Calculated properties

| crystal | symmetry | functional | density of electronic states g(E) within roughly 0.4 eV on either side of the Fermi level [states/eV per atom] |
|---|---|---|---|
| K4Au7Ge2 | R-3m | BLYP | 0.235 |